DFT results

ErSmMn3Co14 [R3m, rhombohedral]; GGA-PBE; formation energy per atom: -0.06 eV atom⁻¹
KSc2TaO6 [P4mm, tetragonal]; MACE-MPA-0 (machine-learned potential); formation energy per atom: -3.01 eV atom⁻¹